Calculated properties

| compound | space group | method | remark | result | observed |
|---|---|---|---|---|---|
| AlGaAs2 | Ima2 | GFN1-xTB (tight binding) | - | energy difference ΔE with respect to the P-4m2 ordered configuration 2.502 meV/atom | - |
| Pd | Fm-3m | DFT-PBE | - | elastic stiffness constant C44 63.60 GPa | C44 = 71.73 GPa (fcc, single crystal, 300 K, adiabatic) |
| WAs | I41md | DFT-PBEsol | - | compression modulus 222 GPa | - |
| BaHf3O6 | R32, No. 155 | SevenNet-l3i5 (machine-learned potential) | doubtful: it relaxed to a cell whose proportions differ from the given one's by over 8% | E_f -2.94 eV atom⁻¹ | - |